DFT (r2SCAN) gives C1 Te1 Y2 (R3m, No. 160) a ΔHf of -1.04 eV atom⁻¹.

r²SCAN+U shifted to the HSE06 gap predicts that Co1 F4 Sr1 (I4₁/a, No. 88) has a refractive index extrapolated to infinite wavelength of 1.49, an ε∞ of 2.22, an index of refraction at 589 nm of 1.50, a double refraction at long wavelengths of 0.001, a birefringence at a wavelength of 589 nm of 0.001 and an Abbe value of 80. As measured, Co1 F4 Sr1 (phase not stated) has a refractive index of 1.496 (at 589 nm, greatest principal value).

DFT (r2SCAN) predicts that Cr1 Rh2 Ru1 (I4/mmm, No. 139) has a λ_dip (reflectance) of 410 nm and a reflectance at the dip of 66 %.

r²SCAN+rVV10 predicts that Cs3NaIn2Br6 (C2/m) has a Cs 5p orbital occupancy per atom of 6.0, an occupied Cs 5p band center relative to the valence band maximum of -7.90 eV, an In 5s orbital occupancy per atom of 1.9, an occupied In 5s band center relative to the valence band maximum of -2.34 eV, an In 5p orbital occupancy per atom of 0.8 and a Br 4p orbital occupancy per atom of 5.6.

DFT (r2SCAN) gives Nb1 V1 W2 (F4̄3m, No. 216) a ΔHf of -0.05 eV atom⁻¹.

DFT (r2SCAN) predicts that Ag5InSn (C2/c) has an average Ag Bader charge of -0.12 e, an average In Bader charge of 0.40 e and an average Sn Bader charge of 0.21 e.

DFT (r2SCAN) predicts that Co1 Mn4 O8 (R3̄m, No. 166) has a mean atomic spin moment of cobalt including its induced spin density of 2.88 μ_B.

DFT (r2SCAN) predicts that Cu2 Li1 P2 (I4/mmm, No. 139) has an asymmetry parameter of the electric field gradient at P of 0.00.

hybrid DFT (HSE06) gives S1 Sc2 Sn1 (R3m, No. 160) a calculated bandgap of 0.00 eV.

r²SCAN shifted to the HSE06 gap gives disilver sulfide (Ag₂S) (Ama2, No. 40) a refractive index extrapolated to infinite wavelength of 2.67, an ε∞ of 7.15, an index of refraction at 589 nm of 2.86, a double refraction at long wavelengths of 0.192, a birefringence at a wavelength of 589 nm of 0.196 and a lowest photon energy with direct absorption coefficient α_dir ≥ 1 μm⁻¹ of 1.49 eV. Measurements on Ag2S (P21/c) find a refractive index of 3.55 (at 589 nm).

DFT (r2SCAN) gives Fe6 Ga6 Ti1 (Immm, No. 71) a Ti magnetic moment of -0.08 μ_B.

DFT (r2SCAN) gives Au3 Ga4 Ge1 Sr2 (P4̄m2, No. 115) a bare Drude plasma energy of 4.74 eV, a smallest principal value of unscreened ħω_p of 2.94 eV, a lowest bulk plasmon energy of 12.53 eV, a quasi-static Q_LSPR (−ε1/ε2) at 633 nm of 0.65, an opaque-surface solar absorptance α_sol of 33 % and a daylight transmission at 10 nm thickness of 30 %.

r²SCAN+rVV10 gives Y4ZnTe3 (Cmmm) a mean atomic volume of 28.2 Å3/atom.

DFT (r2SCAN) predicts that Ba1 La1 Sn1 (I4/mmm, No. 139) has a mean Ba Bader volume of 34.3 Å3, a mean La Bader volume of 32.2 Å3 and a mean Sn Bader volume of 54.8 Å3.

r²SCAN+rVV10 predicts that C₈H₁₉ClGaN (P1̄, No. 2) has a mean N Bader volume of 10.4 Å3, a mean H Bader volume of 6.8 Å3, a mean Ga Bader volume of 11.3 Å3, a mean C Bader volume of 9.0 Å3 and a mean Cl Bader volume of 30.9 Å3.

r²SCAN+rVV10 shifted to the HSE06 gap predicts that chalcopyrite InGaAs₂ has a refractive index for 589 nm light polarised normal to the c axis of 3.84 and a refractive index at 589 nm for light polarized along c of 3.82.